Simulation summary

Compound & Symmetry & System & Functional & Result \\
\hline
Y2RuAg & P4/mmm & - & r²SCAN & total magnetic moment per atom 0.00 μ_B/atom \\
TaRuB & Pmma & (311) surface & r²SCAN & ΔE_F* (r2SCAN) -2.182 eV \\
Fe4CoGe2 & R-3m & - & r²SCAN & bulk modulus B 141 GPa \\
beta1-Ni3Si & - & (111) surface plane & r²SCAN & ΔE_H* (r2SCAN) -1.00 eV; energy of adsorption of OH (r²SCAN meta-GGA) -0.40 eV; E_ads(H) − E_ads(OH) (r²SCAN) -0.61 eV \\